First-principles data

| Formula | Symmetry | Case | Theory | Remark | Result |
|---|---|---|---|---|---|
| monoclinic ordered Zn0.375Hg0.625S | No. 6 | - | r²SCAN | - | orientationally averaged effective hole mass (harmonic average) 0.230 m0 |
| AcLaTl2Te3Se | C2/m | -0.5% biaxial strain in the (001) plane | r²SCAN | - | orientationally averaged effective hole mass (harmonic average) 0.314 m0; elastic strain energy 0.301 meV atom⁻¹; average in-plane stress (tensile positive) -0.252 GPa |
| cubic GaLiK2F6 | No. 225 | at 5 GPa | r²SCAN | doubtful | orientationally averaged effective hole mass (harmonic average) 2.426 m0 |
| monoclinic AuIrS4 | No. 10 | +1.5% biaxial strain in the (001) plane | GGA-PBEsol | - | orientationally averaged effective hole mass (harmonic average) 0.575 m0; elastic strain energy 5.056 meV atom⁻¹; average in-plane stress (tensile positive) 2.890 GPa |
| monoclinic CBr4 | - | at 4 GPa | r2SCAN+D3(BJ) | - | orientationally averaged effective hole mass (harmonic average) 3.411 m0 |
| wurtzite AlN | - | - | PBEsol+D3(BJ) | - | orientationally averaged effective hole mass (harmonic average) 0.682 m0 |
| rhombohedral VS2H | No. 160 | +2% uniaxial strain along [1-100] | r²SCAN | - | orientationally averaged effective hole mass (harmonic average) 1.475 m0 |
| trigonal IrSF | No. 156 | - | r2SCAN+D3(BJ) | - | orientationally averaged effective hole mass (harmonic average) 0.972 m0; G_VRH 39.04 GPa; polycrystalline Young's modulus (Hill) 97.29 GPa; single-crystal elastic constant C11 225.5 GPa; single-crystal elastic constant C12 66.61 GPa |
| orthorhombic CS2 | No. 62 | - | rev-vdW-DF2 | - | orientationally averaged effective hole mass (harmonic average) 1.564 m0 |
| RbAlAsH | P63mc | on the lattice of RbAlPH | r²SCAN | - | orientationally averaged effective hole mass (harmonic average) 0.363 m0; G_VRH 27.09 GPa; polycrystalline Young's modulus (Hill) 68.68 GPa; single-crystal elastic constant C11 97.96 GPa; single-crystal elastic constant C12 45.34 GPa |
| cubic NbTaCs6Se8 | No. 215 | on the lattice of Cs6TaNbPo8 | r²SCAN | - | orientationally averaged effective hole mass (harmonic average) 2.196 m0; median photon energy hν for optical transitions 5.530 eV |
| rhombohedral ScBiO3 | No. 161 | - | vdW-DF-C09 | doubtful | orientationally averaged effective hole mass (harmonic average) 1.841 m0 |
| triclinic C7H5Br2NO2 | No. 2 | -3% uniaxial strain along [001], other dimensions held | optB88-vdW | - | orientationally averaged effective hole mass (harmonic average) 2.671 m0 |
| monoclinic LiRbH2Br2Cl2 | No. 5 | -1.2% uniaxial strain along [010] | GGA-PBEsol | - | orientationally averaged effective hole mass (harmonic average) 1.545 m0 |
| tetragonal PbRb2F2I4 | No. 139 | on the lattice of Cs2PbF2I4 | HSE | doubtful | orientationally averaged effective hole mass (harmonic average) 0.878 m0 |
| hexagonal CaBaNH | No. 186 | - | vdW-DF-cx | - | orientationally averaged effective hole mass (harmonic average) 1.807 m0 |
| ilmenite-type MgGeO3 | R-3 | +1% uniaxial strain along [0001], other dimensions held | GGA-PBEsol | - | orientationally averaged effective hole mass (harmonic average) 1.839 m0; elastic strain energy 0.715 meV atom⁻¹; applied uniaxial stress (σ > 0 for tension) 2.861 GPa |
| monoclinic BiCuO2 | No. 11 | - | PBEsol+U+D3 | - | orientationally averaged effective hole mass (harmonic average) 1.272 m0 |
| triclinic AlKSeS | No. 2 | P-1 order with 43% unlike pairs | r²SCAN | doubtful | orientationally averaged effective hole mass (harmonic average) 1.341 m0 |
| rhombohedral Al4C3 | - | +3.38% shear strain between [0001] and [11-20] | r2SCAN+rVV10 | - | orientationally averaged effective hole mass (harmonic average) 0.737 m0; elastic strain energy 4.694 meV atom⁻¹; shear stress 3.930 GPa |
| monoclinic C2H6Hg2O6Se2 | No. 15 | at 6 GPa | r2SCAN+D3(BJ) | - | orientationally averaged effective hole mass (harmonic average) 1.693 m0 |
| Pb4SnSTe4 | R-3m | - | GGA-PBEsol | doubtful: the gap is so narrow that the bands may be inverted | orientationally averaged effective hole mass (harmonic average) 0.102 m0 |
| trigonal GaHgCsF6 | No. 149 | +1.5% shear strain between [11-20] and [1-100] | GGA-PBEsol | doubtful: two programs disagree under PBEsol | orientationally averaged effective hole mass (harmonic average) 8.482 m0 |
| triclinic C8H14O4 | No. 1 | at 2 GPa | r2SCAN+D3(BJ) | doubtful | orientationally averaged effective hole mass (harmonic average) 2.861 m0 |